a-In-Ga-O (cation ratio In:Ga = 1:5), O atom (of those within 4 Å) whose 1s level changes most at an O vacancy (charge +2)
functional: LAK ΔSCF on r²SCAN geometries
remark: not checked against measurements; a learned potential made the glass; without the cell's charged background, about 0.2 eV higher per unit of positive charge; some sites aren't minima in HSE06; most sites include a lasting rearrangement of the glass
core-level O 1s binding-energy shift (relative to its element's mean in the defect-free film, mean over 38 sites): 0.43 eV
core-level O 1s binding-energy shift (relative to its element's mean in the defect-free film, lowest of 38 sites): -1.08 eV
core-level O 1s binding-energy shift (relative to its element's mean in the defect-free film, highest of 38 sites): 1.35 eV
core-level O 1s binding-energy shift (relative to its element's mean in the defect-free film, mean over the 4 sites where it's bonded to 2 Ga): -0.85 eV
core-level O 1s binding-energy shift (relative to its element's mean in the defect-free film, mean over the 20 sites where it's bonded to 3 Ga): 0.79 eV
core-level O 1s binding-energy shift (relative to its element's mean in the defect-free film, mean over the 4 sites where it's bonded to 2 In and 2 Ga): 0.67 eV

alpha-SnO, nearest-neighbor In_Sn–V_O pair, charge +1, atom: O with 3 Sn at 2.15 to 2.26 Å and 1 In at 2.41 Å, 2.4 Å from the defect
functional: HSE06 ΔSCF on r²SCAN geometries
remark: such values missed their lab check
core-level O 1s binding-energy shift (relative to the perfect crystal): 0.04 eV

β-phase Ga2O3(-201) with an amorphous Al2O3 overlayer, O atom (bonded to 1 H at 0.97 Å and 3 Ga at 1.92 to 2.21 Å; bonded to the added H; 5.8 Å into the β-Ga2O3 from the interface) at an O vacancy with added 2 H (charge +2; 2.4 Å into the β-Ga2O3 from the interface) in a stack
functional: HSE06 ΔSCF
remark: atoms' shifts narrowly missed their lab check; one small model of the interface; the glass has partly ordered
core-level O 1s binding-energy shift (relative to the same atom without the defect): 2.86 eV

HfO2/SiO2 (IL)/Si(001), O atom (bonded to 2 Si at 1.66 to 1.67 Å with an angle of 130°; bonded to the added Si; 0.4 Å into the amorphous HfO2 from the SiO2/HfO2 interface nearest the channel's lower face) at Si on Hf's site (charge 0; 1.9 Å into the amorphous HfO2 from the SiO2/HfO2 interface nearest the channel's lower face) in a stack
functional: PBEsol ΔSCF on HSE06 geometries
remark: atoms' shifts narrowly missed their lab check; one small model of the interface; includes a wider rearrangement of the stack
core-level O 1s binding-energy shift (relative to the same atom without the defect): 1.35 eV
initial-state part of the O 1s shift (relative to the same atom without the defect): 0.93 eV
final-state (screening) part of the O 1s shift (relative to the same atom without the defect): 0.42 eV

a-HfO2/a-InGaZn4O7 stack, O atom (bonded to 1 Zn at 1.97 Å and 2 Hf at 2.00 to 2.18 Å; 3.5 Å from the defect's centre; 1.2 Å into the amorphous HfO2 from the interface) at an O vacancy (charge 0; 2.0 Å into the amorphous InGaZn4O7 from the interface) in a stack
functional: r²SCAN ΔSCF on HSE06 geometries
remark: atoms' shifts narrowly missed their lab check; one small model of the interface; includes a wider rearrangement of the stack; atoms move off their sites
core-level O 1s binding-energy shift (relative to the same atom without the defect): 0.78 eV

non-crystalline In–Ga–Zn oxide with [In]:[Ga]:[Zn] = 1:2:1, O atom (of a hydroxyl; neighbours Zn at 1.95 Å (which has 4 O), Zn at 1.95 Å (4 O), In at 2.64 Å (4 O); H at 0.979 Å; 0.98 Å from the defect) at interstitial H (charge -1; as a hydroxyl; nearest metals Zn at 2.3 Å, Zn at 2.4 Å, Ga at 2.6 Å, Zn at 2.8 Å and Ga at 3.1 Å)
functional: HSE06 ΔSCF on r²SCAN geometries
remark: a learned potential made the glass; metals trap two of the electrons, and in HSE06 such forms are almost never as stable as charge +1; without the cell's charged background, about 0.2 eV higher per unit of positive charge
core-level O 1s binding-energy shift (relative to its element's mean in the defect-free film): 0.46 eV

monoclinic HfO2 [P21/c], nearest-neighbor Ba_Hf–Ti_Hf pair, charge -2, atom: O with 1 Ti at 1.76 Å, 1 Hf at 2.11 Å and 1 Ba at 2.43 Å, 1.8 Å from the defect
functional: r²SCAN ΔSCF
remark: such values missed their lab check
core-level O 1s binding-energy shift (relative to the same site in the perfect crystal): -0.52 eV
core-level O 1s binding-energy shift (relative to the mean over O's sites in the perfect crystal): -0.77 eV
initial-state part of the O 1s shift (relative to the same site in the perfect crystal): -0.21 eV
final-state (screening) part of the O 1s shift (relative to the same site in the perfect crystal): -0.31 eV

amorphous Ga-Zn oxide (Ga:Zn = 5:1), O atom (neighbours Ga at 1.86 Å (which has 4 O), Ga at 1.89 Å (4 O), Ga at 1.93 Å (5 O); 2.45 Å from the defect) at interstitial H (charge -1; as H on metal; nearest metals Ga at 1.7 Å, Ga at 1.8 Å, Ga at 2.8 Å, Ga at 3.0 Å and Ga at 3.6 Å)
functional: r²SCAN ΔSCF
remark: not checked against measurements; a learned potential made the glass; usually not the lowest form at this charge; includes a lasting rearrangement of the glass; without the cell's charged background, about 0.2 eV higher per unit of positive charge
core-level O 1s binding-energy shift (relative to its element's mean in the defect-free film): -0.38 eV

tetragonal SrTiO3 [I4/mcm], nearest-neighbor Al_Ti–V_O pair, charge +1, on the O site with 2 Ti at 1.96 Å and 4 Sr at 2.76 Å, atom: O with 1 Al at 1.78 Å, 1 Ti at 1.93 Å and 4 Sr at 2.75 to 2.80 Å, 1.8 Å from the defect
functional: PBEsol ΔSCF on r²SCAN geometries
remark: such values missed their lab check
core-level O 1s binding-energy shift (relative to the same site in the perfect crystal): 0.38 eV
core-level O 1s binding-energy shift (relative to the mean over O's sites in the perfect crystal): 0.39 eV

non-crystalline In–Ga–Zn oxide with [In]:[Ga]:[Zn] = 3:1:1, O atom (neighbours Ga at 1.83 Å (which has 4 O), In at 2.09 Å (6 O), In at 2.27 Å (6 O); 2.55 Å from the defect) at an O vacancy with one H 2.1 Å away (charge -1; as H on metal; the missing O was bonded to 1 In and 3 Zn; the metals nearest to the vacant site are Zn at 1.6 Å, Zn at 1.9 Å, In at 2.0 Å, Zn at 2.7 Å and Zn at 3.3 Å)
functional: HSE06 ΔSCF on r²SCAN geometries
remark: not checked against measurements; a learned potential made the glass; it may ionize in a larger cell; metals trap two of the electrons, and in HSE06 such forms are almost never as stable as charge +1; without the cell's charged background, about 0.2 eV higher per unit of positive charge
core-level O 1s binding-energy shift (relative to its element's mean in the defect-free film): -0.29 eV

non-crystalline In–Ga–Zn oxide with [In]:[Ga]:[Zn] = 3:2:1, O atom (of a hydroxyl; neighbours Ga at 1.87 Å (which has 4 O), In at 2.18 Å (6 O); H at 1.028 Å; 1.03 Å from the defect) at interstitial H (charge +1; as a hydroxyl; nearest metals Ga at 2.3 Å, Zn at 2.5 Å, Ga at 2.7 Å, In at 2.7 Å and Ga at 3.0 Å)
functional: r²SCAN ΔSCF
remark: a learned potential made the glass; without the cell's charged background, about 0.2 eV higher per unit of positive charge
core-level O 1s binding-energy shift (relative to its element's mean in the defect-free film): 1.15 eV

amorphous In-Ga-Zn oxide (In:Ga:Zn = 2:1:1), O atom (neighbours Ga at 1.89 Å (which has 5 O), In at 2.14 Å (6 O), In at 2.18 Å (6 O), In at 2.48 Å (6 O)), defect-free, quenched sample 8
functional: r²SCAN ΔSCF
remark: not checked against measurements; a learned potential made the glass
core-level O 1s binding-energy shift (relative to its element's mean in the defect-free film): -0.07 eV

non-crystalline In–Ga–Zn oxide with [In]:[Ga]:[Zn] = 2:3:1, O atom (neighbours Ga at 1.86 Å (which has 4 O), Zn at 2.15 Å (5 O), In at 2.19 Å (5 O), In at 2.23 Å (6 O); 3.33 Å from the defect) at an O vacancy (charge 0; the missing O was bonded to 2 In and 2 Ga; nearest metals Ga at 1.7 Å, In at 1.9 Å, Ga at 2.6 Å, In at 2.7 Å and Ga at 3.6 Å)
functional: HSE06 ΔSCF on r²SCAN geometries
remark: not checked against measurements; a learned potential made the glass
core-level O 1s binding-energy shift (relative to its element's mean in the defect-free film): -0.61 eV

A-La2O3, Cu_La, charge -2, atom: O with 1 Cu at 1.85 Å and 3 La at 2.39 to 2.46 Å, 1.8 Å from the defect
functional: PBEsol ΔSCF on r²SCAN geometries
remark: such values missed their lab check
core-level O 1s binding-energy shift (relative to the same site in the perfect crystal): 0.23 eV
core-level O 1s binding-energy shift (relative to the mean over O's sites in the perfect crystal): 0.36 eV

sandwich of non-crystalline HfO2 between tungsten (110) slabs enriched in oxygen by 6.2 atoms per nm², added O atom (bonded to 3 W at 2.11 to 2.26 Å and 2 Hf at 2.41 to 2.43 Å; 1.4 Å outside the electrode's outer plane) at interstitial O (1.4 Å outside the electrode's outer plane) in a stack
functional: r²SCAN ΔSCF
remark: atoms' shifts narrowly missed their lab check; one small model of the interface; the stack has a lower, rebuilt form; the shift's zero is unsure by a few tenths of an eV
core-level O 1s binding-energy shift (relative to the mean line 3 to 5.5 Å from the metal in the amorphous HfO2 without the defect): -0.03 eV

OH-terminated amorphous Ta2O5 (4.7 OH nm⁻²), O atom (in C2H6AlO; bonded to H and Al) of the adsorbed product of the step O-AlEt2* + H2O → O-AlEt(OH)* + C2H6 (earlier: AlEt3 monomer binds at O-H and loses Et as C2H6), surface coverage 0.79 nm⁻²
functional: HSE06 ΔSCF on r²SCAN+rVV10 geometries
remark: not checked against measurements; one small patch, and a learned potential made the glass; the surface is metastable, as it has a lower form; the product may have lower forms
core-level O 1s binding-energy shift (relative to O bonded to 2 H in gaseous H2O): -4.81 eV

bixbyite Y2O3, nearest-neighbor F_O–Zr_Y pair, charge -2, on the Y site with 6 O at 2.25 to 2.33 Å, atom: O with 1 Zr at 2.11 Å and 3 Y at 2.22 to 2.33 Å, 2.1 Å from the defect
functional: HSE06 ΔSCF on r²SCAN geometries
remark: such values missed their lab check; the ground state's spin is unsure
core-level O 1s binding-energy shift (relative to the perfect crystal): -0.39 eV

monoclinic HfO2(010) between platinum(111) electrodes, O atom (bonded to 3 Hf at 1.99 to 2.16 Å; 2.7 Å from the defect's centre; 4.4 Å into the monoclinic HfO2(010) from the electrode's outer plane) at H on O's site (1.7 Å into the monoclinic HfO2(010) from the electrode's outer plane) in a stack
functional: PBEsol ΔSCF on r²SCAN geometries
remark: atoms' shifts narrowly missed their lab check; one small model of the interface
core-level O 1s binding-energy shift (relative to the same atom without the defect): 0.30 eV
initial-state part of the O 1s shift (relative to the same atom without the defect): 0.36 eV
final-state (screening) part of the O 1s shift (relative to the same atom without the defect): -0.06 eV

amorphous In-Zn oxide (In:Zn = 1:2), O atom (neighbours Zn at 2.01 Å (which has 4 O), Zn at 2.01 Å (5 O), In at 2.14 Å (6 O), In at 2.22 Å (6 O); 3.49 Å from the defect) at an O vacancy holding one H (charge +1; as H on metal; the missing O was bonded to 2 In and 2 Zn; nearest metals Zn at 1.9 Å, In at 2.1 Å, In at 2.2 Å, Zn at 2.7 Å and Zn at 3.4 Å)
functional: HSE06 ΔSCF on r²SCAN geometries
remark: not checked against measurements; a learned potential made the glass; includes a lasting rearrangement of the glass; without the cell's charged background, about 0.2 eV higher per unit of positive charge
core-level O 1s binding-energy shift (relative to its element's mean in the defect-free film): -0.24 eV

SiO2/4H-SiC(1-100) interface, O atom (bonded to 3 Si at 1.72 to 1.84 Å; 4.8 Å from the defect's centre; 5.9 Å into the amorphous SiO2 from the other interface) at an O vacancy (charge +2; 4.6 Å into the amorphous SiO2 from the interface) in a stack
functional: HSE06 ΔSCF
remark: atoms' shifts narrowly missed their lab check; one small model of the interface; atoms move off their sites; not converged with the cell's size
core-level O 1s binding-energy shift (relative to the same atom without the defect): 2.98 eV

SiO2 on Si(111), O atom (bonded to 2 Si at 1.62 to 1.64 Å with an angle of 154°; 1.9 Å from the defect's centre; 1.0 Å into the amorphous SiO2 from the interface) at a Si vacancy (charge 0; 0.9 Å into the Si from the interface) in a stack
functional: r²SCAN ΔSCF on HSE06 geometries
remark: atoms' shifts narrowly missed their lab check; one small model of the interface
core-level O 1s binding-energy shift (relative to the same atom without the defect): 0.13 eV

a-In-Zn-O (cation ratio In:Zn = 2:1), O atom (neighbours In at 2.07 Å (which has 5 O), In at 2.13 Å (5 O), In at 2.15 Å (6 O)), non-defective cell, melt-quench realization 3
functional: LAK ΔSCF on r²SCAN geometries
remark: not checked against measurements; a learned potential made the glass
core-level O 1s binding-energy shift (relative to its element's mean in the defect-free film): -0.22 eV

a-SiO2/a-InGaZnO4 stack, O atom (bonded to 2 Si at 1.63 to 1.66 Å with an angle of 131°; 1.5 Å from the defect's centre; 5.4 Å into the amorphous SiO2 from the interface) at interstitial H (charge +1; 4.1 Å into the amorphous SiO2 from the interface) in a stack
functional: r²SCAN ΔSCF on HSE06 geometries
remark: atoms' shifts narrowly missed their lab check; one small model of the interface; includes this model's interface dipole
core-level O 1s binding-energy shift (relative to the mean line inside the amorphous InGaZnO4 without the defect): 3.11 eV

non-crystalline In–Ga–Zn oxide with [In]:[Ga]:[Zn] = 2:1:2, O atom (of a hydroxyl; neighbours Ga at 1.98 Å (which has 4 O), In at 2.24 Å (5 O), In at 2.31 Å (6 O); H at 1.031 Å; 1.03 Å from the defect) at interstitial H (charge +1; as a hydroxyl; nearest metals In at 2.6 Å, In at 2.7 Å, Ga at 2.7 Å, In at 2.8 Å and In at 3.0 Å)
functional: HSE06 ΔSCF on r²SCAN geometries
remark: a learned potential made the glass; without the cell's charged background, about 0.2 eV higher per unit of positive charge
core-level O 1s binding-energy shift (relative to its element's mean in the defect-free film): 1.29 eV

non-crystalline In–Ga–Zn oxide with [In]:[Ga]:[Zn] = 2:1:3, O atom (neighbours Zn at 1.99 Å (which has 4 O), Zn at 2.04 Å (4 O), Zn at 2.06 Å (4 O), In at 2.21 Å (5 O); 3.72 Å from the defect) at interstitial H (charge -1; as H on metal; nearest metals Zn at 1.7 Å, Zn at 1.7 Å, Zn at 2.5 Å, Zn at 2.7 Å and In at 3.0 Å)
functional: LAK ΔSCF on r²SCAN geometries
remark: not checked against measurements; a learned potential made the glass; usually not the lowest form at this charge; includes a lasting rearrangement of the glass; without the cell's charged background, about 0.2 eV higher per unit of positive charge
core-level O 1s binding-energy shift (relative to its element's mean in the defect-free film): 0.38 eV

α-cristobalite SiO2(101) with 4.9 single silanols per nm², O atom (in C5CrO5; bonded to C) of the adsorbed product of the step Cr(CO)6 → Cr(CO)5* + CO, coverage 0.61 per nm²
functional: r²SCAN ΔSCF on r²SCAN+rVV10 geometries
remark: not checked against measurements; the product may have lower forms
core-level O 1s binding-energy shift (relative to O bonded to C in gaseous Cr(CO)6): -1.66 eV
initial-state part of the O 1s shift (relative to O bonded to C in gaseous Cr(CO)6): -1.13 eV
final-state (screening) part of the O 1s shift (relative to O bonded to C in gaseous Cr(CO)6): -0.53 eV

baddeleyite (ZrO2), Te_O, charge +2, on the O site with 3 Zr at 2.05 to 2.16 Å, atom: O with 3 Zr at 2.14 to 2.30 Å and 1 Te at 2.20 Å, 2.2 Å from the defect
functional: HSE06 ΔSCF on r²SCAN geometries
remark: such values missed their lab check
core-level O 1s binding-energy shift (relative to the same site in the perfect crystal): 0.75 eV
core-level O 1s binding-energy shift (relative to the mean over O's sites in the perfect crystal): 0.50 eV

a-HfO2/a-InGaZnO4 stack, O atom (bonded to 1 Zn at 1.91 Å and 2 In at 2.04 to 2.14 Å; 5.2 Å from the defect's centre; 5.3 Å into the amorphous InGaZnO4 from the interface) at a Ga vacancy with added 2 H (charge +2; spin moment 1 μB; 2.3 Å into the amorphous InGaZnO4 from the interface) in a stack
functional: r²SCAN ΔSCF on HSE06 geometries
remark: atoms' shifts narrowly missed their lab check; one small model of the interface; the mean of any spin-split line; includes a wider rearrangement of the stack; atoms move off their sites
core-level O 1s binding-energy shift (relative to the same atom without the defect): 0.02 eV

hydroxylated (0001) surface of α-Al2O3 with a bridging OH density of 15.3 nm⁻², O atom (in C4FeO4; bonded to C; 2.7 Å above the adsorbate-free surface's top heavy atom; one of 2 alike) of the adsorbed product of the step Fe(CO)5 → Fe(CO)4* + CO, surface coverage 0.73 nm⁻²
functional: HSE06 ΔSCF on r²SCAN+rVV10 geometries
remark: not checked against measurements; the product may have lower forms; less sure, as electrons probably drifted into a level that the hole pulls down
core-level O 1s binding-energy shift (relative to O bonded to C in gaseous Fe(CO)5, a mean over 5 such atoms): -2.03 eV

a-HfO2/a-In2O3 stack, O atom (bonded to 1 O at 1.45 Å, 1 Hf at 2.11 Å and 1 In at 2.17 Å; 4.5 Å from the defect's centre; 0.2 Å into the amorphous In2O3 from the interface) at Al on In's site with added H (charge +3; 4.1 Å into the amorphous In2O3 from the interface) in a stack
functional: PBEsol ΔSCF on HSE06 geometries
remark: atoms' shifts narrowly missed their lab check; one small model of the interface; includes a wider rearrangement of the stack
core-level O 1s binding-energy shift (relative to the mean line inside the amorphous In2O3 without the defect): 2.61 eV
initial-state part of the O 1s shift (relative to the mean line inside the amorphous In2O3 without the defect): 2.34 eV
final-state (screening) part of the O 1s shift (relative to the mean line inside the amorphous In2O3 without the defect): 0.27 eV

bare (111)-oriented platinum surface, O atom (bonded to C, and to Pt of the surface) of intact adsorbed acetic acid, surface coverage 0.94 nm⁻²
functional: r²SCAN ΔSCF on r²SCAN+rVV10 geometries
remark: not checked against measurements
core-level O 1s binding-energy shift (relative to O bonded to C in gaseous AcOH, after adding the adsorbate-free surface's work function): -0.56 eV
initial-state part of the O 1s shift (relative to O bonded to C in gaseous AcOH, after adding the adsorbate-free surface's work function): 2.61 eV
final-state (screening) part of the O 1s shift (relative to O bonded to C in gaseous AcOH, after adding the adsorbate-free surface's work function): -3.17 eV

HfO2 (amorphous) on WS2 (monolayer), O atom (bonded to 1 O at 1.46 Å and 3 Hf at 2.09 to 2.29 Å; 1.5 Å from the defect's centre; 2.4 Å into the amorphous HfO2 from the interface) at an O dangling bond (backed by three Hf) (charge +1; 1.5 Å into the amorphous HfO2 from the interface) in a stack
functional: HSE06 ΔSCF on HSE06+D3(BJ) geometries
remark: atoms' shifts narrowly missed their lab check; one small model of the interface; the defect has rebonded away from its first site
core-level O 1s binding-energy shift (relative to the mean line inside the amorphous HfO2 without the defect): 3.06 eV